Q: What does r²SCANh give for Sn₈MoO₄₀S₇ (C2)?
A: The calculated fundamental gap including spin–orbit effects is 4.49 eV, the crystallographic density Dx is 4.21 g/cm³ and the E_compound − E_competing phases is 38 meV/atom.

Task: estimate the HSE06 result for SbN₈S₁₆As₇F₄₈ (C2/m).
Answer: calculated fundamental gap including spin–orbit effects 3.34 eV